{"compound": "amorphous SiO₂ with 4.1 OH/nm²", "system": "MoCl5 adsorbed on a full inhibitor layer of 2,2,6,6-tetramethyl-3,5-heptanedione (enol) (bound by Hthd + OH* → C11H19O2* + H2O; 1.4 per nm²), 1.45 nm² surface unit cell, gas-phase pressure of 10 Pa", "method": "transition-state theory on rev-vdW-DF2//r²SCAN+rVV10", "remark": "not checked against measurements; one patch of a glass that a learned potential made; the reference layer relaxed to a lower form; the slab has a lower form; with estimated vibrations", "log10 of the equilibrium site occupancy (fraction of sites) by the intact molecule at 400 °C, neglecting reactions": -9.2}